First-principles data

initially bare tetragonal SrTiO3(001), TiO2-ended, after adsorbing 7.4 HF per nm², 1.21 nm² cell / r2SCAN+rVV10 (remark: a rebuilt layer, which a real surface needn't reach; from a provisional projection) / mean ICOHP of the F–Sr bonds of added F with 2 Sr and 2 Ti neighbors -0.58 eV / mean F–Sr BO from ICOBI for added F bound to 2 Sr and 2 Ti 0.05 / mean F-Ti ICOHP for added F bonded to 2 Sr and 2 Ti -2.21 eV / mean Ti–F bond order ICOBI for added F bonded to 2 Sr and 2 Ti 0.23